r2SCAN+U run on CrPu(BO3)2 [R-3] finished: conduction-band effective mass = 15.00 mₑ
DFT (r2SCAN) run on MgCdS₂ [No. 12] finished: conduction-band effective mass = 0.32 mₑ
DFT (r2SCAN) run on KBe₂F₅ [No. 5] finished: conduction-band effective mass = 0.62 mₑ
r2SCAN+rVV10 run on CsLa₃CBr₆ [No. 12] finished: conduction-band effective mass = 3.10 mₑ
r2SCAN+rVV10 run on Cs₃Zr₂I₉ [No. 194] finished: conduction-band effective mass = 2.10 mₑ
r2SCAN+U+rVV10 run on WMo2O8 [C2/m] finished: conduction-band effective mass = 2.60 mₑ
DFT (r2SCAN) run on Ga2SnO4 [Ama2] finished: conduction-band effective mass = 0.96 mₑ
DFT (r2SCAN) run on NiGaCr₄S₈ [No. 216] finished: conduction-band effective mass = 1.10 mₑ
DFT (r2SCAN) run on Sm2(SeO3)3 [P-1] finished: conduction-band effective mass = 2.70 mₑ
r2SCAN+rVV10 run on Tl₃BeCl₅ [No. 140] finished: conduction-band effective mass = 0.70 mₑ
r2SCAN+U run on CuCoTeO6 [Pc] finished: conduction-band effective mass = 5.20 mₑ
r2SCAN+rVV10 run on C₁₃H₁₇NO₃ [No. 9] finished: conduction-band effective mass = 7.10 mₑ
DFT (r2SCAN) run on Rb4TlLa3O8 [R-3m] finished: conduction-band effective mass = 0.42 mₑ
r2SCAN+rVV10 run on K₃Ce₂PrS₆ [No. 12] finished: conduction-band effective mass = 1.00 mₑ
r2SCAN+U run on Li₄MnSi₂O₇ [No. 9] finished: conduction-band effective mass = 0.55 mₑ
r2SCAN+U run on CaCrSi₄O₁₀ [No. 130] finished: conduction-band effective mass = 0.68 mₑ
r2SCAN+rVV10 run on C₂₈H₂₈Cl₆Fe₂N₄O₂S₂ [No. 2] finished: conduction-band effective mass = 12.00 mₑ
r2SCAN+U run on KVMoF₆ [No. 149] finished: conduction-band effective mass = 0.75 mₑ
r2SCAN+rVV10 run on SrGa₂Te₂Se₂ [No. 66] finished: conduction-band effective mass = 0.33 mₑ
r2SCAN+rVV10 run on MnSbSe2Br [Pnma] finished: conduction-band effective mass = 0.40 mₑ
DFT (r2SCAN) run on LuAlO3 [P63/mmc] finished: conduction-band effective mass = 0.40 mₑ
r2SCAN+rVV10 run on C₆H₁₀N₂O₄ [No. 72] finished: conduction-band effective mass = 5.50 mₑ
DFT (r2SCAN) run on InTaO₄ [No. 30] finished: conduction-band effective mass = 1.30 mₑ
DFT (r2SCAN) run on BaAl2O4 [P212121] finished: conduction-band effective mass = 0.47 mₑ